DFT results

At the PBEsol ΔSCF on r2SCAN+rVV10 geometries level, a Hf atom (in Cl3Hf; bonded to 3 Cl, and to O of the surface) of reacted HfCl4 (split into Cl3Hf (on O) and Cl (on Si)) on SiO2 (amorphous, dried, strained and exposed Si, free OH: 1.4/nm²) (coverage 0.69 per nm²) (remark: not checked against measurements; one small patch, and a learned potential made the glass; the surface is metastable, as it has a lower form; other products may be lower; less sure for a transition metal in a compound) shows a core-level Hf 4f7/2 binding-energy shift (relative to Hf bonded to 4 Cl in gaseous HfCl4) of -0.90 eV. According to HSE06 ΔSCF on r2SCAN+rVV10 geometries, a surface Hf atom (bonded to 6 O, and to O of the adsorbate; 1.5 Å below the adsorbate-free surface's top heavy atom; one of 2 alike) beside the adsorbed product of the step O-H* + Hf(OtBu)4 → O-Hf(OtBu)3* + tBuOH on hydroxylated (-111) face of monoclinic-phase HfO2 bearing 2.3 terminal and 2.3 bridging OH groups per square nanometer (coverage 0.76 per nm²) (remark: its lab check passed, but had no case like this; the product may have lower forms; less sure for a transition metal in a compound) has a core-level Hf 4f7/2 binding-energy shift (relative to the substrate's own line) of 0.24 eV.